First-principles data

ZnInGaO₄ (No. 160), La_Ga, ordered crystal model, 1E20/cm3 uncharged defects, 300 K, relaxation-time approx.; HSE06 (partly with r2SCAN force constants) + T-matrix and Boltzmann transport (remark: the same calculation in r2SCAN missed its lab check; the real, disordered material conducts heat much less well); MFP below which phonons contribute 50% of the lattice thermal conductivity 200 nm